Simulation summary

crystal & space group & method & computed band gap [eV] \\
\hline
rhombohedral LuCo$_{2}$Cr$_{3}$S$_{8}$ & R$\bar{3}$m & DFT-r2SCAN & 0.49 \\